First-principles data

Task: estimate the BEEF-vdW result for Mg3 S1 Te2 in Imm2.
Answer: hole mass (harmonic mean over directions) 0.732 m_e, shear modulus (Hill average) 15.02 GPa, Young's modulus (Hill average) 39.94 GPa, Poisson's ratio (Hill average) 0.330 and longitudinal speed of sound in a polycrystal 4.248 km/s

Task: estimate the LDA result for Cl6 Hg1 Pt1 in C2/m.
Answer: hole mass (harmonic mean over directions) 1.666 m_e

Q: What does r2SCAN give for Ag2 Cd1 Ge1 S3 Se1 in Cm (remark: doubtful)?
A: The hole mass (harmonic mean over directions) is 0.368 m_e.

Task: estimate the HSE06 result for Pb5 S1 Se3 Te1 in R3m (remark: doubtful).
Answer: hole mass (harmonic mean over directions) 0.141 m_e

Task: estimate the TASK result for CaGa2As2O7 in R32 (remark: doubtful).
Answer: hole mass (harmonic mean over directions) 3.541 m_e

Task: estimate the MGGAC result for Al1 As1 B5 Sb5 in Pm.
Answer: hole mass (harmonic mean over directions) 0.239 m_e

Task: estimate the PBEsol result for Au1 I4 Li2 Na1 in I-42m.
Answer: hole mass (harmonic mean over directions) 1.023 m_e, shear modulus (Hill average) 3.54 GPa, Young's modulus (Hill average) 9.95 GPa, elastic constant C11 21.35 GPa and elastic constant C12 15.47 GPa

Q: What does PBEsol give for ordered Cs0.5Rb0.5Cl in P4/mmm (remark: doubtful)?
A: The hole mass (harmonic mean over directions) is 1.335 m_e.